Simulation summary

ωB97M-V//r²SCAN+rVV10 predicts that the reaction N-H* + MoO2(acac)2 → N-MoO2(acac)* + Hacac (MoO2(acac)2 = bis(acetylacetonato)dioxomolybdenum) at a full inhibitor layer of acetic acid (bound by AcOH + NH2* → C2H3O2* + NH3; 4.3 per nm²) on a-Si$_3$N$_4$ slab terminated by NH$_2$ (4.3 nm⁻²) and NH (4.3 nm⁻²) (1.16 nm² cell) (remark: not checked against measurements; its edge-sharing tetrahedra may be unusually reactive; one patch of a glass that a learned potential made; the slab has a lower form) has a ΔE, separated reactants → adsorbed products of -0.06 eV and an overall reaction energy, separated reactants to separated products of -0.03 eV.
ωB97M(2)//PBE0-D3(BJ) gives the gas-phase reaction Fe(dmamp)2 → Fe(dmamp) + dmamp (dmamp: 1-dimethylamino-2-methyl-2-propoxo) (remark: not checked against measurements; the functionals disagree widely; a ground state's spin is unsure) a bond dissociation enthalpy at 298 K of 469.9 kJ mol⁻¹.
transition-state theory on r²SCAN+rVV10 gives a single Rh adatom on Cu(111) (remark: this method missed its lab check on barriers; functionals disagree on its spin; only a scale, as the barrier is under 3 kT) a hopping rate per path in the easiest direction at 25 °C of 5.9e+11 s⁻¹, a hopping rate per path in the easiest direction at 100 °C of 7.6e+11 s⁻¹, a hopping rate per path in the easiest direction at 250 °C of 1e+12 s⁻¹ and a hopping rate per path in the easiest direction at 400 °C of 1.2e+12 s⁻¹.
r²SCAN+rVV10//rev-vdW-DF2 gives the reaction Al(CH3CH(CH2)CH3)* + H* → Al* + CH3CH(CH3)CH3* on Al-terminated Al3Ta(110) (remark: the same calculation in rev-vdW-DF2 missed its lab check; a lower minimum lies just before the saddle) an activation energy relative to the separately adsorbed reactants of 1.39 eV.
r²SCAN+rVV10 gives a parallel bilayer of MoSi2N4 sliding from AbBcBbA BcCaCcB to AbBcBbA CaAbAaC stacking (sites lettered from the bottom, anions in capitals) (remark: not checked against measurements) a shear domain wall energy (Frenkel-Kontorova model) of 1.647 eV/nm, a tensile domain wall energy γ$_{DW}$ from the Frenkel-Kontorova model of 2.762 eV/nm and a width of a tensile domain wall in the Frenkel–Kontorova model of 12.07 nm.
LAK on r²SCAN geometries gives an O atom (bonded to 2 In and 2 Zn; to 2 In, 1 Ga and 1 Zn without the defect; 2.80 Å from the defect) at an O vacancy holding one H (charge -1; as H on metal; the missing O was bonded to 2 In, 1 Ga and 1 Zn; nearest metals Zn at 1.8 Å, In at 1.8 Å, Zn at 2.5 Å, In at 2.7 Å and In at 3.5 Å) in amorphous indium gallium zinc oxide with an atomic ratio of In:Ga:Zn = 4:1:1 (remark: such values missed their lab check; a learned potential made the glass; it may ionize in a larger cell; metals trap two of the electrons, and in HSE06 such forms are almost never as stable as charge +1) a NQCC C_Q for ¹⁷O of 2.80 MHz.
r2SCAN predicts that an In atom (with a share of the trapped electrons; neighbours O at 2.11, 2.26, 2.26 and 2.30 Å; nearest metal Zn at 2.55 Å; 1.87 Å from the defect) at an O vacancy holding one H (charge -1; as H on metal; the missing O was bonded to 3 In and 1 Zn; nearest metals Zn at 1.6 Å, In at 1.9 Å, In at 2.4 Å, In at 2.4 Å and Ga at 3.5 Å) in glassy InGaZnO$_4$ (remark: such values missed their lab check, which had only other elements; a learned potential made the glass; metals trap two of the electrons, and in HSE06 such forms are almost never as stable as charge +1) has a ¹¹⁵In nuclear quadrupole coupling constant (C_Q) of -350 MHz and an EFG tensor asymmetry of 0.22.
transition-state theory on RPBE//r²SCAN+rVV10 gives the reaction NH2* → NH* + H* (decomposition of an adsorbed fragment; the group's H moves to a surface N atom that is three or more bonds from its site, and its N atom bonds to a surface Ga atom that is two bonds from its site) at two bonded surface atoms (Ga-NH2 and N-H) on otherwise clean GaN(10-10) (1.32 nm² cell) (remark: r2SCAN+rVV10 missed its lab check on barriers) a log10 k$_{int}$ (k$_{int}$ in s⁻¹, from an intermediate) at 700 °C of 5.6, a log10 k$_{int}$ (k$_{int}$ in s⁻¹, from an intermediate) at 900 °C of 6.8 and a log10 k$_{int}$ (k$_{int}$ in s⁻¹, from an intermediate) at 1100 °C of 7.7.
r2SCAN gives an O vacancy holding one H in amorphous In-Zn oxide (In:Zn = 1:5) (charge 0, with H bonded to Zn at 1.75 Å, Zn at 1.87 Å, and 2.94 Å from the nearest O) (remark: a learned potential made the glass) a q$_{Bader}$(H) of -0.46 e.
RPBE ΔSCF on r²SCAN+rVV10 geometries gives an F atom (bonded to Ta of the surface; one of 2 alike) of reacted CF4 (split into CF2 (on Ta) and 2 × F (on Ta)) on uncovered, distorted (100) face of TaN in its cubic phase (coverage 0.65 per nm²) (remark: its lab check passed, but had no case like this; the thin slab distorts; the surface is metastable, as it has a lower form; the slab is probably too thin, so it may be 0.4 eV off; other products may be lower) a F 1s BE (vs. E$_F$, one-point calibration to experiment) of 684.25 eV.
HSE06 predicts that a Bi atom occupying a Si lattice site in low quartz (SiO$_2$) (remark: spin-orbit coupling matters here, and is left out; a charge may not be stable; the host's gap may be too narrow; this method missed its lab check) has a (−1/−3) charge transition level above the VBM of 7.59 eV and a (−1/−3) charge transition level below the CBM of 0.23 eV.
rev-vdW-DF2 predicts that HCHO adsorbed on the Al/Rh-terminated RhAl(110) surface has a shortest C-Rh distance (adsorbate C, surface Rh) of 2.14 Å, a shortest O-Al distance (adsorbate O, surface Al) of 1.84 Å, a shortest O-Rh distance (adsorbate O, surface Rh) of 2.31 Å, a r(C–H) within the adsorbate of 1.10 Å and a r(C–O) within the adsorbate of 1.42 Å.
r2SCAN predicts that interstitial O in amorphous In-Ga oxide (In:Ga = 2:1) (charge 0, as a peroxide ion, with O bonded to In at 2.15 Å, In at 2.15 Å, and O bonded to Ga at 1.93 Å, In at 2.30 Å) (remark: a learned potential made the glass) has a r(O–O) of 1.485 Å, a highest defect-mode frequency in the harmonic, fixed-host approximation of 870 cm^-1 and a mean q$_{Bader}$ of that O of -0.71 e.
rev-vdW-DF2//r²SCAN+rVV10 gives the reaction Hf(MeCp)2Me(OMe) → Hf(MeCp)2(OMe)* + Me* (Hf(MeCp)2Me(OMe) = methoxo(methyl)bis(methylcyclopentadienyl)hafnium) at a full inhibitor layer of butanal (bound by butanal → C4H7O* + ½ H2; 3.8 per nm²) on clean Ru(0001) (1.57 nm² cell) (remark: not checked against measurements; a product has no bond to the surface, and might desorb) a ΔE, separated reactants → adsorbed products of 0.18 eV.
ωB97X-D3(BJ) gives gaseous Re(NMe2)⁻ (sextet, anion of: (dimethylamido)rhenium) a Hirshfeld atomic charge of Re of -0.55 e, a Hirshfeld partial charge of the N(CH3)2 ligand of -0.45 e, a net Hirshfeld spin population at the Re site of 4.78 and a Hirshfeld spin population on the dimethylamido ligand of 0.22.
PBEsol on rescaled r²SCAN geometries gives interstitial N in NiAl (Pm-3m) (another low site, N next to 2 Al and 4 Ni, 1.43 Å from the nearest ideal Al site) (remark: not checked against measurements) a ΔE without ZPE vs. the lowest-energy r2SCAN site (N next to 2 Ni and 4 Al) of 0.14 eV.
r²SCAN with spin–orbit coupling + Boltzmann transport with a constant mean free path gives cubic CaCu$_4$In (F$\bar{4}$3m, #216) (r2SCAN structure) (remark: the same calculation in r2SCAN missed its lab check; the mean Hall coefficient's sign depends on the scattering that is assumed) a low-field Hall coefficient R$_0$ at T = 295 K of -0.039 ×10⁻¹⁰ m³/C.
r2SCAN predicts that substitutional rhodium on an tantalum site in a-Ta$_{40}$W$_{35}$Si$_{25}$ (mean over sites) (remark: not checked against measurements; a learned potential made the glass; only 2 sites gave a value) has a substitution energy relative to bulk Rh and bulk Ta of -0.22 eV.
r²SCAN-D4//ωB97X-D3(BJ) predicts that the gas-phase EI fragmentation H$_2$Se + e⁻ → [SeH]⁺ + H + 2e⁻ (remark: not checked against measurements) has a thermodynamic threshold (T = 0 K) of 13.09 eV.
ωB97X-D3(BJ) gives the precursor complex for gas-phase conversion of SiCl$_3$(CH$_2$CH$_2$CH$_3$) and HOSiH$_2$OSiH$_2$OH into SiCl$_2$(CH$_2$CH$_2$CH$_3$)(OSiH$_2$OSiH$_2$OH) and HCl (singlet; path: proton relay through the neighboring OH; second reactant: a molecular model of a pair of neighbouring silanols; surface modeled: silica) a distance between the Si and Cl atoms whose bond is broken in the reaction of 2.05 Å, a Mayer bond index of the Si-Cl bond that the reaction cleaves of 1.15, a H-O distance (shorter bond that the reaction breaks) of 0.96 Å, a H-O Mayer bond order (shorter bond that the reaction breaks) of 0.91, a H-O distance (longer bond that the reaction breaks) of 0.97 Å and a H-O Mayer bond order (longer bond that the reaction breaks) of 0.92.
transition-state theory on rev-vdW-DF2//r²SCAN+rVV10 predicts that bis(ethylcyclopentadienyl)ruthenium adsorbed on a full inhibitor layer of (dimethylamino)trimethylsilane (bound by SiMe3(NMe2) + H* → SiC3H9* + C2H7N; 2.7 per nm²), less one molecule per cell, on amorphous WO3 with 4.1 OH per nm² (a model of tungsten's native oxide) (1.46 nm² cell, gas at 10 Pa) (remark: not checked against measurements; one patch of a glass that a learned potential made; with estimated vibrations) has a log10 of the equilibrium fractional coverage of the molecular (non-dissociated) precursor state at 250 °C, ignoring its reactions of -7.5.
ωB97X-D3(BJ) predicts that the reactant complex of the gas-phase reaction MoO2Br2 + Si(OH)(OSiH3)3 → MoO(OSi(OSiH3)3)(OH)Br2 (singlet; second reactant: a molecular model of a lone silanol; surface modeled: silica) has a distance between the H and O atoms whose bond is broken in the reaction of 0.96 Å, a Mayer bond index of the H-O bond that the reaction cleaves of 0.91, a molybdenum–oxygen distance for the bond that the reaction forms of 2.43 Å, a Mayer bond order of the Mo–O bond formed in the reaction of 0.20, a hydrogen–oxygen distance for the bond that the reaction forms of 2.76 Å and a Mayer bond order of the H–O bond formed in the reaction of 0.00.
PBEsol ΔSCF on r²SCAN geometries predicts that an Al atom (bonded to 8 Ti at 2.85 to 3.13 Å and 1 Hf at 3.30 Å; 1.7 Å from the defect's centre; in the electrode's outer plane) at an O vacancy (1.8 Å into the amorphous HfO2 from the electrode's outer plane) in a stack of amorphous HfO$_2$ sandwiched between Ti$_3$AlC(001) electrodes (remark: atoms' shifts narrowly missed their lab check; one small model of the interface; the stack's own moments are left out) has an Al 2p BE (vs. E$_F$, calibrated to one measured line) of 72.79 eV.
PBEsol predicts that rutile TiO$_2$ with 1 Ti replaced by Y and 1 by Ta in a supercell of 16 formula units (lowest arrangement found, stress-free, space group Cm, the ideal rutile cell's axes a ≤ b, single domain at 0 K and fixed strain) (remark: the same calculation in r2SCAN+rVV10 missed its lab check; the rutile cell can't hold a distortion that may lower it; functionals disagree on how polar it is; undoped rutile TiO2 comes out much too soft) has an effective dielectric constant along the b axis over a ±1 MV/cm field range of 283, a change in b-axis polarization from 0 to 1 MV/cm, for the stiffer sign of the field of 24.07 μC/cm², an energy storage density at 1 MV/cm along b, in the stiffer direction of 11.10 J/cm³, an induced polarisation along the b axis at 1 MV/cm (softer polarity) of 25.95 μC/cm² and a stored energy density at 1 MV/cm along the b axis for the softer field polarity of 12.12 J/cm³.